Computed values

HSE06 run on silicon-I, indium-vacancy complex, total magnetic moment 0 μB for q = +1 and 1 μB for q = 0 (remark: it has rearranged away from the named sites; such values missed their lab check) finished: energy released on relaxing charge state +1 from the equilibrium geometry of charge state 0 to its own = 0.04 eV, Huang–Rhys factor S for relaxation in charge state +1 from the geometry of charge state 0 = 1.5, 1D effective phonon energy ħΩ, charge +1, +1/0 CCD = 25 meV, energy released on relaxing charge state 0 from the equilibrium geometry of charge state +1 to its own = 0.03 eV, Huang–Rhys factor S for relaxation in charge state 0 from the geometry of charge state +1 = 1.4, 1D effective phonon energy ħΩ, charge 0, +1/0 CCD = 25 meV
HISS run on m-hafnium oxide, molybdenum-on-hafnium substitution, total magnetic moment 0 μB for q = +2 and 1 μB for q = +1 (remark: such values missed their lab check) finished: energy released on relaxing charge state +2 from the equilibrium geometry of charge state +1 to its own = 0.98 eV, Huang–Rhys factor S for relaxation in charge state +2 from the geometry of charge state +1 = 19, 1D effective phonon energy ħΩ, charge +2, +2/+1 CCD = 44 meV, energy released on relaxing charge state +1 from the equilibrium geometry of charge state +2 to its own = 1.07 eV, Huang–Rhys factor S for relaxation in charge state +1 from the geometry of charge state +2 = 21, 1D effective phonon energy ħΩ, charge +1, +2/+1 CCD = 44 meV
r2SCAN run on 4H-silicon carbide (P63mc), chromium-on-silicon substitution, at the k site of Si, total magnetic moment 2 μ_B for q = 0 and 3 μ_B for q = -1 (remark: such values missed their lab check) finished: energy released on relaxing charge state 0 from the equilibrium geometry of charge state -1 to its own = 0.34 eV, Huang–Rhys factor S for relaxation in charge state 0 from the geometry of charge state -1 = 4.4, 1D effective phonon energy ħΩ, charge 0, 0/-1 CCD = 68 meV, energy released on relaxing charge state -1 from the equilibrium geometry of charge state 0 to its own = 0.33 eV, Huang–Rhys factor S for relaxation in charge state -1 from the geometry of charge state 0 = 4.3, 1D effective phonon energy ħΩ, charge -1, 0/-1 CCD = 67 meV
r2SCAN run on IGZO (P2/m), sulfur-on-oxygen substitution, cation-ordered structure, O site coordinated by 2 Ga + 2 Zn, average distance 1.99 Å, total magnetic moment 1 μB for q = +3 and 0 μB for q = +2, metastable configuration for q = +3 (remark: one charge is never the lowest (negative U); an unsure charge correction; one charge would lose its carrier to a band; from an extrapolated curve; such values missed their lab check) finished: energy released on relaxing charge state +3 from the equilibrium geometry of charge state +2 to its own = 0.64 eV, Huang–Rhys factor S for relaxation in charge state +3 from the geometry of charge state +2 = 30
r2SCAN run on quartz (silica) (P3221), rhenium-on-silicon substitution, total magnetic moment 1 μB for q = +2 and 2 μB for q = +1 (remark: such values missed their lab check) finished: energy released on relaxing charge state +2 from the equilibrium geometry of charge state +1 to its own = 1.19 eV, Huang–Rhys factor S for relaxation in charge state +2 from the geometry of charge state +1 = 27, 1D effective phonon energy ħΩ, charge +2, +2/+1 CCD = 35 meV, energy released on relaxing charge state +1 from the equilibrium geometry of charge state +2 to its own = 1.22 eV, Huang–Rhys factor S for relaxation in charge state +1 from the geometry of charge state +2 = 26, 1D effective phonon energy ħΩ, charge +1, +2/+1 CCD = 38 meV
HISS run on beta-silicon nitride, iridium interstitial, total magnetic moment 0 μB for q = +3 and 1 μB for q = +2 (remark: such values missed their lab check) finished: energy released on relaxing charge state +3 from the equilibrium geometry of charge state +2 to its own = 1.26 eV, Huang–Rhys factor S for relaxation in charge state +3 from the geometry of charge state +2 = 20, 1D effective phonon energy ħΩ, charge +3, +3/+2 CCD = 57 meV, energy released on relaxing charge state +2 from the equilibrium geometry of charge state +3 to its own = 1.24 eV, Huang–Rhys factor S for relaxation in charge state +2 from the geometry of charge state +3 = 23, 1D effective phonon energy ħΩ, charge +2, +3/+2 CCD = 48 meV
HISS run on rutile titanium dioxide (P42/mnm), silver-on-titanium substitution, total spin moment of 1 μB in the 0 charge state and 0 μB in the -1 charge state, with a metastable structure in the 0 charge state (remark: the spin is unsure; depends on the cell's size; such values missed their lab check) finished: energy released on relaxing charge state 0 from the equilibrium geometry of charge state -1 to its own = 0.91 eV, Huang–Rhys factor S for relaxation in charge state 0 from the geometry of charge state -1 = 13, 1D effective phonon energy ħΩ, charge 0, 0/-1 CCD = 66 meV, energy released on relaxing charge state -1 from the equilibrium geometry of charge state 0 to its own = 0.95 eV, Huang–Rhys factor S for relaxation in charge state -1 from the geometry of charge state 0 = 13, 1D effective phonon energy ħΩ, charge -1, 0/-1 CCD = 68 meV
HISS run on hexagonal La2O3 (P-3m1), Zr on La's site, net spin 0 μB at charge +1 and 1 μB at charge 0, in a metastable form at charge +1 (remark: from an extrapolated curve; such values missed their lab check) finished: energy released on relaxing charge state 0 from the equilibrium geometry of charge state +1 to its own = 1.08 eV, Huang–Rhys factor S for relaxation in charge state 0 from the geometry of charge state +1 = 31
HISS run on wurtzite gallium nitride, tin-on-gallium substitution paired with a gallium vacancy, total magnetic moment 3 μB for q = +1 and 2 μB for q = 0 (remark: the spin is unsure; such values missed their lab check) finished: energy released on relaxing charge state +1 from the equilibrium geometry of charge state 0 to its own = 0.73 eV, Huang–Rhys factor S for relaxation in charge state +1 from the geometry of charge state 0 = 18, 1D effective phonon energy ħΩ, charge +1, +1/0 CCD = 35 meV, energy released on relaxing charge state 0 from the equilibrium geometry of charge state +1 to its own = 0.75 eV, Huang–Rhys factor S for relaxation in charge state 0 from the geometry of charge state +1 = 18, 1D effective phonon energy ħΩ, charge 0, +1/0 CCD = 36 meV
HSE06 run on zinc-blende SiGe (F-43m), interstitial Si, an ordered alloy, net spin 1 μB at charge +1 and 0 μB at charge 0 (remark: one charge is never the lowest (negative U); such values missed their lab check) finished: energy released on relaxing charge state +1 from the equilibrium geometry of charge state 0 to its own = 0.27 eV, energy released on relaxing charge state 0 from the equilibrium geometry of charge state +1 to its own = 0.43 eV
DD-r2SCAN run on zinc-blende gallium arsenide (F-43m), arsenic vacancy, total magnetic moment 1 μB for q = 0 and 0 μB for q = -1 (remark: one charge is never the lowest (negative U); from an extrapolated curve; such values missed their lab check) finished: energy released on relaxing charge state 0 from the equilibrium geometry of charge state -1 to its own = 0.49 eV
r2SCAN run on CuAu-type In0.5Ga0.5As, platinum-on-gallium substitution, total magnetic moment 0 μB for q = +1 and 1 μB for q = 0 (remark: the spin is unsure; such values missed their lab check) finished: energy released on relaxing charge state +1 from the equilibrium geometry of charge state 0 to its own = 0.05 eV, Huang–Rhys factor S for relaxation in charge state +1 from the geometry of charge state 0 = 3.7, 1D effective phonon energy ħΩ, charge +1, +1/0 CCD = 11 meV, energy released on relaxing charge state 0 from the equilibrium geometry of charge state +1 to its own = 0.06 eV, Huang–Rhys factor S for relaxation in charge state 0 from the geometry of charge state +1 = 4.0, 1D effective phonon energy ħΩ, charge 0, +1/0 CCD = 12 meV
DD-r2SCAN run on α-alumina, iridium interstitial, total magnetic moment 0 μB for q = -1 and 1 μB for q = -2 (remark: the same atoms are lower as another defect; such values missed their lab check) finished: energy released on relaxing charge state -1 from the equilibrium geometry of charge state -2 to its own = 2.89 eV
r2SCAN run on wurtzite aluminum nitride, germanium-on-nitrogen substitution, total magnetic moment 3 μB for q = +2 and 2 μB for q = +1 (remark: such values missed their lab check) finished: energy released on relaxing charge state +2 from the equilibrium geometry of charge state +1 to its own = 0.69 eV, Huang–Rhys factor S for relaxation in charge state +2 from the geometry of charge state +1 = 15, 1D effective phonon energy ħΩ, charge +2, +2/+1 CCD = 37 meV, energy released on relaxing charge state +1 from the equilibrium geometry of charge state +2 to its own = 0.73 eV, Huang–Rhys factor S for relaxation in charge state +1 from the geometry of charge state +2 = 16, 1D effective phonon energy ħΩ, charge +1, +2/+1 CCD = 37 meV
HSE06 run on bixbyite indium oxide (Ia-3), beryllium-on-indium substitution, In site surrounded by 6 O atoms averaging 2.19 Å away, m_tot(q = 0) = 1 μB, m_tot(q = -1) = 0 μB (remark: the same atoms are lower as another defect; such values missed their lab check) finished: energy released on relaxing charge state 0 from the equilibrium geometry of charge state -1 to its own = 0.91 eV, Huang–Rhys factor S for relaxation in charge state 0 from the geometry of charge state -1 = 28, 1D effective phonon energy ħΩ, charge 0, 0/-1 CCD = 27 meV, energy released on relaxing charge state -1 from the equilibrium geometry of charge state 0 to its own = 1.15 eV, Huang–Rhys factor S for relaxation in charge state -1 from the geometry of charge state 0 = 33, 1D effective phonon energy ħΩ, charge -1, 0/-1 CCD = 31 meV
HISS run on β-gallium oxide, manganese-on-gallium substitution, Ga site surrounded by 6 O atoms averaging 2.00 Å away, m_tot(q = +1) = 3 μB, m_tot(q = 0) = 4 μB (remark: such values missed their lab check) finished: energy released on relaxing charge state +1 from the equilibrium geometry of charge state 0 to its own = 1.35 eV, Huang–Rhys factor S for relaxation in charge state +1 from the geometry of charge state 0 = 25, 1D effective phonon energy ħΩ, charge +1, +1/0 CCD = 49 meV, energy released on relaxing charge state 0 from the equilibrium geometry of charge state +1 to its own = 1.47 eV, Huang–Rhys factor S for relaxation in charge state 0 from the geometry of charge state +1 = 31, 1D effective phonon energy ħΩ, charge 0, +1/0 CCD = 43 meV
HISS run on HfSiO4 (I41/amd), P on Si's site, net spin 1 μB at charge -2 and 0 μB at charge -3 (remark: one charge is never the lowest (negative U); it has rearranged away from the named sites; such values missed their lab check) finished: energy released on relaxing charge state -2 from the equilibrium geometry of charge state -3 to its own = 2.34 eV, energy released on relaxing charge state -3 from the equilibrium geometry of charge state -2 to its own = 2.26 eV